Simulation summary

Q: What does HSE06 on r²SCAN geometries give for an O atom (bonded to 1 In, 1 Ga and 1 Zn; 3.56 Å from the defect) at interstitial H (charge +1; as a hydroxyl; nearest metals Zn at 2.5 Å, Ga at 2.5 Å, Zn at 2.5 Å, Ga at 2.7 Å and Zn at 3.0 Å) in amorphous InGaZnO4 with a low mass density of 5.53 g cm⁻³ (remark: such values missed their lab check; a learned potential made the glass)?
A: The NQCC C_Q for ¹⁷O is 5.86 MHz.